Calculated properties

Calculations on In3Ga2P3As2 (Imm2, #44) with GGA-PBEsol yield a theoretical E_g (direct) of 0.288 eV.
Calculations on a nitrogen-on-selenium substitution (NSe) in MoSSe (P-3m1, #164) (ε_biaxial = -3%, strain plane (0001) in the ordered-cell basis, N doping level 25%) with GFN1-xTB (tight binding) yield a theoretical gap between the highest occupied and lowest unoccupied levels of 0.000 eV.
Calculations on Sr2ZrTiO6 (I4/m, #87) with GGA-PBEsol yield a unit-cell parameter a of 5.611 angstrom, a c of 8.079 angstrom, a crystallographic density D_x of 5.356 g/cm3, an avg. NN distance r_NN of 2.097 angstrom and a shortest interatomic distance d_min of 1.959 angstrom.
With SevenNet-l3i5 (machine-learned potential), we obtain for SbPO5 (C2/c, #15) a formation energy per atom of -1.8 eV per atom.
Calculations on Cu5NiO8 (R-3m, #166) with CHGNet 0.3.0 (machine-learned potential) yield a bulk modulus of 143 GPa.
Calculations on 3C-silver(001) (8.0 Å thick film) with SCC-DFTB (tight binding) yield an average DOS within approximately ±0.2 eV of the Fermi level of 0.266 states/eV per atom.
With LDA, we obtain for Si2CGe(100) (Pmn21, #31) (6.7 Å thick film) a theoretical band gap of 0.3 eV.
With BLYP, we obtain for anatase TiO2 (I41/amd) (remark: doubtful: it includes the strain energy of another functional's geometry) a formation energy per atom of -3.2 eV per atom. Experimentally, it has a formation enthalpy of -933.03 kJ/mol (anatase, 298 K).
With PET-OMat-S+D3(BJ) (machine-learned potential), we obtain for a neutral gallium-site vacancy (VGa) (site 1 of 2) in ε-gallium selenide (biaxially strained by -0.75% in the (0001) plane, supercell of 32 atoms, selenium-rich) a ΔE_f of 1.4 eV.
With LDA, we obtain for θ-TaN (P-6m2) an average DOS within approximately ±0.4 eV of the Fermi level of 0.064 states/eV per atom.
With GGA-PBEsol, we obtain for Ga3PAs2(10-10) (P63mc, #186) (3.4 Å thick film) an EA of 3.5 eV.
With PBE+D3(BJ), we obtain for a two-dimensional crystal of MoReS3Se (Pmn21, #31) (1L) (remark: doubtful) a work function of 4.2 eV.
With GGA-PBE, we obtain for WC-type molybdenum phosphide(11-20) (8.1 Å thick film) a specific surface energy of 2.4 J m-2.
Calculations on Mg3Ni19PtB6 (Imm2, #44) with GGA-PBE (remark: doubtful) yield an average DOS within approximately ±0.4 eV of the Fermi level of 0.719 states/eV per atom.
Calculations on Zn3CdSe4O12 (P-1) with GGA-PBEsol yield a volume of 12 A^3/atom.
With LDA, we obtain for a zinc-on-mercury substitution (ZnHg) in defect chalcopyrite mercury thiogallate (I-4, #82) (1 in every 5 substituted) (remark: doubtful: it includes the strain energy of another functional's geometry) a substitution energy of -1.3 eV.